DFT results

L11 NiCu (R-3m); DFT (PBEsol); average Fermi velocity: 3.507 10⁵ m/s
Co4N (Pm-3m), sheared by +2.25% between the [001] and [110] axes; DFT (PBEsol); net spin moment: 1.26 Bohr magnetons per atom
Zn3Mg4O7 (R-3m); DFT (r2SCAN); formation energy: -2.35 eV atom⁻¹
alpha-quartz SiO2, (0001)-plane biaxial strain: +1.2%; PET-OMat-S (machine-learned potential); strain energy per atom: 1.033 meV per atom; mean biaxial stress (tension positive): 1.040 GPa
ordered RuGe0.5Si0.5 (P21), uniaxial strain ∥ [010]: -0.75%; PET-OMat-S (machine-learned potential); lowest Γ-point phonon frequency excluding acoustic modes (imaginary reported as negative): 123.6 cm-1
HBr phase III; DFT (LDA); theoretical bandgap: 4.41 eV
eta-Hf3N2 (R-3m); DFT (PBEsol); DOS within ~0.2 eV of EF: 0.341 states/eV per atom
MnFe2PdB2 (Cmm2), +3% biaxial strain in the (100) plane; DFT (PBEsol); longest Fe bond length in the first coordination shell: 2.879 Å; ε⊥ (normal to the (100) plane): -2.765 %